Calculated properties

ErAlGe (space group Cmcm); r²SCAN; unscreened plasma frequency: 4.28 eV; rms Fermi velocity ⟨v_F²⟩^(1/2): 7.32 ×10⁵ m/s; bulk resistivity × electron mean free path: 20.7 ×10⁻¹⁶ Ω m²; plasma frequency along the direction where it is lowest: 3.51 eV; plasma frequency along the direction where it is highest: 4.90 eV; ρ<sub>0λ</sub> along the best axis: 15.0 ×10⁻¹⁶ Ω m²
tetragonal La<sub>2</sub>Ni<sub>3</sub>PdSb<sub>4</sub> (space group P-4m2); r²SCAN; unscreened plasma frequency: 3.56 eV; rms Fermi velocity ⟨v_F²⟩^(1/2): 5.31 ×10⁵ m/s; bulk resistivity × electron mean free path: 21.9 ×10⁻¹⁶ Ω m²; plasma frequency along the direction where it is lowest: 2.79 eV; plasma frequency along the direction where it is highest: 3.88 eV; ρ<sub>0λ</sub> along the best axis: 17.9 ×10⁻¹⁶ Ω m²
tetragonal Sr<sub>8</sub>As<sub>5</sub>Te (space group I-4); r2SCAN+rVV10; unscreened plasma frequency: 1.45 eV; rms Fermi velocity ⟨v_F²⟩^(1/2): 2.12 ×10⁵ m/s; bulk resistivity × electron mean free path: 53.9 ×10⁻¹⁶ Ω m²; plasma frequency along the direction where it is lowest: 1.45 eV; plasma frequency along the direction where it is highest: 1.46 eV; ρ<sub>0λ</sub> along the best axis: 52.3 ×10⁻¹⁶ Ω m²
rhombohedral FePd<sub>2</sub>Ag (space group R3m); r²SCAN; unscreened plasma frequency: 6.47 eV; rms Fermi velocity ⟨v_F²⟩^(1/2): 6.67 ×10⁵ m/s; bulk resistivity × electron mean free path: 9.11 ×10⁻¹⁶ Ω m²; plasma frequency along the direction where it is lowest: 5.34 eV; plasma frequency along the direction where it is highest: 6.97 eV; ρ<sub>0λ</sub> along the best axis: 7.48 ×10⁻¹⁶ Ω m²
orthorhombic Pa<sub>2</sub>BeB<sub>10</sub> (space group Pbam); r²SCAN; unscreened plasma frequency: 3.33 eV; rms Fermi velocity ⟨v_F²⟩^(1/2): 2.84 ×10⁵ m/s; bulk resistivity × electron mean free path: 14.0 ×10⁻¹⁶ Ω m²; plasma frequency along the direction where it is lowest: 3.10 eV; plasma frequency along the direction where it is highest: 3.70 eV; ρ<sub>0λ</sub> along the best axis: 12.1 ×10⁻¹⁶ Ω m²
tetragonal Mg<sub>9</sub>ZnGa<sub>2</sub> (space group P4/mmm); r²SCAN; unscreened plasma frequency: 7.19 eV; rms Fermi velocity ⟨v_F²⟩^(1/2): 10.5 ×10⁵ m/s; bulk resistivity × electron mean free path: 10.3 ×10⁻¹⁶ Ω m²; plasma frequency along the direction where it is lowest: 6.86 eV; plasma frequency along the direction where it is highest: 7.35 eV; ρ<sub>0λ</sub> along the best axis: 9.89 ×10⁻¹⁶ Ω m²
cubic OsAl (space group Pm-3m); r²SCAN; unscreened plasma frequency: 8.60 eV; rms Fermi velocity ⟨v_F²⟩^(1/2): 7.81 ×10⁵ m/s; bulk resistivity × electron mean free path: 5.58 ×10⁻¹⁶ Ω m²
rhombohedral SrCo<sub>12</sub>B<sub>6</sub> (space group R-3m); r²SCAN; unscreened plasma frequency: 2.57 eV; rms Fermi velocity ⟨v_F²⟩^(1/2): 2.49 ×10⁵ m/s; bulk resistivity × electron mean free path: 22.6 ×10⁻¹⁶ Ω m²; plasma frequency along the direction where it is lowest: 2.04 eV; plasma frequency along the direction where it is highest: 2.80 eV; ρ<sub>0λ</sub> along the best axis: 20.0 ×10⁻¹⁶ Ω m²
orthorhombic SrIr (space group Cmcm); r²SCAN; unscreened plasma frequency: 3.50 eV; rms Fermi velocity ⟨v_F²⟩^(1/2): 5.50 ×10⁵ m/s; bulk resistivity × electron mean free path: 22.4 ×10⁻¹⁶ Ω m²; plasma frequency along the direction where it is lowest: 2.79 eV; plasma frequency along the direction where it is highest: 4.38 eV; ρ<sub>0λ</sub> along the best axis: 14.7 ×10⁻¹⁶ Ω m²
Sr3RhTi2O9 (space group P4/mmm); r²SCAN; unscreened plasma frequency: 2.07 eV; rms Fermi velocity ⟨v_F²⟩^(1/2): 3.82 ×10⁵ m/s; bulk resistivity × electron mean free path: 45.7 ×10⁻¹⁶ Ω m²; plasma frequency along the direction where it is lowest: 0.04 eV; plasma frequency along the direction where it is highest: 2.54 eV; ρ<sub>0λ</sub> along the best axis: 30.5 ×10⁻¹⁶ Ω m²
hexagonal GdPdAl; r²SCAN; unscreened plasma frequency: 3.46 eV; rms Fermi velocity ⟨v_F²⟩^(1/2): 4.06 ×10⁵ m/s; bulk resistivity × electron mean free path: 17.8 ×10⁻¹⁶ Ω m²; plasma frequency along the direction where it is lowest: 2.75 eV; plasma frequency along the direction where it is highest: 4.56 eV; ρ<sub>0λ</sub> along the best axis: 10.4 ×10⁻¹⁶ Ω m²
monoclinic La<sub>2</sub>AlSn (space group P2<sub>1</sub>/m); r²SCAN; unscreened plasma frequency: 2.38 eV; rms Fermi velocity ⟨v_F²⟩^(1/2): 4.05 ×10⁵ m/s; bulk resistivity × electron mean free path: 37.0 ×10⁻¹⁶ Ω m²; plasma frequency along the direction where it is lowest: 1.53 eV; plasma frequency along the direction where it is highest: 3.37 eV; ρ<sub>0λ</sub> along the best axis: 18.7 ×10⁻¹⁶ Ω m²
Ca2AuGe3 (space group Fmmm); r²SCAN; unscreened plasma frequency: 2.03 eV; rms Fermi velocity ⟨v_F²⟩^(1/2): 5.32 ×10⁵ m/s; bulk resistivity × electron mean free path: 65.1 ×10⁻¹⁶ Ω m²; plasma frequency along the direction where it is lowest: 1.67 eV; plasma frequency along the direction where it is highest: 2.32 eV; ρ<sub>0λ</sub> along the best axis: 51.3 ×10⁻¹⁶ Ω m²
monoclinic Fe<sub>2</sub>Pd<sub>8</sub>Ge (space group C2/m); r²SCAN; unscreened plasma frequency: 3.95 eV; rms Fermi velocity ⟨v_F²⟩^(1/2): 4.28 ×10⁵ m/s; bulk resistivity × electron mean free path: 16.5 ×10⁻¹⁶ Ω m²; plasma frequency along the direction where it is lowest: 3.66 eV; plasma frequency along the direction where it is highest: 4.31 eV; ρ<sub>0λ</sub> along the best axis: 15.8 ×10⁻¹⁶ Ω m²
monoclinic Ca<sub>2</sub>Mg<sub>3</sub>Zn<sub>4</sub> (space group C2/m); r²SCAN; unscreened plasma frequency: 5.08 eV; rms Fermi velocity ⟨v_F²⟩^(1/2): 6.70 ×10⁵ m/s; bulk resistivity × electron mean free path: 13.7 ×10⁻¹⁶ Ω m²; plasma frequency along the direction where it is lowest: 4.54 eV; plasma frequency along the direction where it is highest: 5.70 eV; ρ<sub>0λ</sub> along the best axis: 11.5 ×10⁻¹⁶ Ω m²
tetragonal SrLa<sub>5</sub> (space group P4/mmm); r²SCAN; unscreened plasma frequency: 2.10 eV; rms Fermi velocity ⟨v_F²⟩^(1/2): 2.97 ×10⁵ m/s; bulk resistivity × electron mean free path: 34.6 ×10⁻¹⁶ Ω m²; plasma frequency along the direction where it is lowest: 0.76 eV; plasma frequency along the direction where it is highest: 2.52 eV; ρ<sub>0λ</sub> along the best axis: 24.3 ×10⁻¹⁶ Ω m²
tetragonal MgRhIn<sub>4</sub> (space group I4/mcm); r²SCAN; unscreened plasma frequency: 4.31 eV; rms Fermi velocity ⟨v_F²⟩^(1/2): 6.01 ×10⁵ m/s; bulk resistivity × electron mean free path: 17.0 ×10⁻¹⁶ Ω m²; plasma frequency along the direction where it is lowest: 4.10 eV; plasma frequency along the direction where it is highest: 4.70 eV; ρ<sub>0λ</sub> along the best axis: 14.8 ×10⁻¹⁶ Ω m²
monoclinic La<sub>6</sub>Pt<sub>2</sub>C (space group P2<sub>1</sub>/c); r²SCAN; unscreened plasma frequency: 1.74 eV; rms Fermi velocity ⟨v_F²⟩^(1/2): 1.86 ×10⁵ m/s; bulk resistivity × electron mean free path: 32.9 ×10⁻¹⁶ Ω m²; plasma frequency along the direction where it is lowest: 1.66 eV; plasma frequency along the direction where it is highest: 1.85 eV; ρ<sub>0λ</sub> along the best axis: 29.8 ×10⁻¹⁶ Ω m²
orthorhombic Hf<sub>3</sub>AuC (space group Cmcm); r²SCAN; unscreened plasma frequency: 3.04 eV; rms Fermi velocity ⟨v_F²⟩^(1/2): 3.78 ×10⁵ m/s; bulk resistivity × electron mean free path: 20.8 ×10⁻¹⁶ Ω m²; plasma frequency along the direction where it is lowest: 2.03 eV; plasma frequency along the direction where it is highest: 3.73 eV; ρ<sub>0λ</sub> along the best axis: 14.8 ×10⁻¹⁶ Ω m²
hexagonal Hf<sub>4</sub>AlC<sub>3</sub> (space group P6<sub>3</sub>/mmc); r²SCAN; unscreened plasma frequency: 3.37 eV; rms Fermi velocity ⟨v_F²⟩^(1/2): 6.25 ×10⁵ m/s; bulk resistivity × electron mean free path: 27.2 ×10⁻¹⁶ Ω m²; plasma frequency along the direction where it is lowest: 1.90 eV; plasma frequency along the direction where it is highest: 3.90 eV; ρ<sub>0λ</sub> along the best axis: 20.5 ×10⁻¹⁶ Ω m²
hexagonal Pd<sub>2</sub>HfGa (space group P6<sub>3</sub>/mmc); r²SCAN; unscreened plasma frequency: 4.74 eV; rms Fermi velocity ⟨v_F²⟩^(1/2): 5.10 ×10⁵ m/s; bulk resistivity × electron mean free path: 12.5 ×10⁻¹⁶ Ω m²; plasma frequency along the direction where it is lowest: 3.48 eV; plasma frequency along the direction where it is highest: 5.26 eV; ρ<sub>0λ</sub> along the best axis: 10.6 ×10⁻¹⁶ Ω m²
tetragonal Sr<sub>2</sub>RhCu<sub>3</sub>Ge<sub>4</sub> (space group P-4m2); r²SCAN; unscreened plasma frequency: 4.91 eV; rms Fermi velocity ⟨v_F²⟩^(1/2): 6.05 ×10⁵ m/s; bulk resistivity × electron mean free path: 13.3 ×10⁻¹⁶ Ω m²; plasma frequency along the direction where it is lowest: 2.06 eV; plasma frequency along the direction where it is highest: 5.83 eV; ρ<sub>0λ</sub> along the best axis: 9.51 ×10⁻¹⁶ Ω m²
Zr2Rh2Zn (space group Immm); r²SCAN; unscreened plasma frequency: 4.18 eV; rms Fermi velocity ⟨v_F²⟩^(1/2): 3.70 ×10⁵ m/s; bulk resistivity × electron mean free path: 12.1 ×10⁻¹⁶ Ω m²; plasma frequency along the direction where it is lowest: 3.45 eV; plasma frequency along the direction where it is highest: 4.95 eV; ρ<sub>0λ</sub> along the best axis: 9.42 ×10⁻¹⁶ Ω m²
ScNiIrAl (space group F-43m); r²SCAN; unscreened plasma frequency: 5.42 eV; rms Fermi velocity ⟨v_F²⟩^(1/2): 5.20 ×10⁵ m/s; bulk resistivity × electron mean free path: 9.32 ×10⁻¹⁶ Ω m²; spin polarization of the current: 15 %